Calculated properties

Calculations on a free-standing (110) film of 4 cation layers cut from non-polar orthorhombic (Pbcn) ZrO2 (indexed on a 5.0 × 5.6 × 5.2 Å cell, with 2 H2O taken up on each face per 39 Å² cell) with r2SCAN+rVV10 (remark: this method missed its lab check; the Pbcn crystal isn't quite a minimum; the bare film is only metastable; it may have no barrier to the lower form; only metastable) yield an energy of adsorption on the initially bare film, per H2O (negative when energetically favoured) of -1.961 eV. Calculations on a free-standing (100) film of 6 cation layers cut from antipolar orthorhombic (Pbca) HfO2 (indexed on a 10.0 × 5.2 × 5.0 Å cell, with 2 HF taken up on each face per 26 Å² cell) with r2SCAN+rVV10 (remark: not checked against measurements; the bare film is only metastable) yield an energy of adsorption on the initially bare film, per HF (negative when energetically favoured) of -2.622 eV. With LDA on r2SCAN+rVV10 geometries, we obtain for an unsupported (001) nanosheet comprising 6 cationic layers of orthorhombic Pca21-Hf0.5Zr0.5O2 (polar axis: c, ordering: alternate Hf/Zr planes, positive-face adsorbate: F⁻, negative-face adsorbate: H⁺, coverage: 1 of each per 26 Å² cell) (remark: not checked against measurements; rough, as the bare film leaves this phase) a reaction energy relative to the bare film per pair of charges added to the surfaces, with uptake of HF (negative if favorable) of -1.579 eV.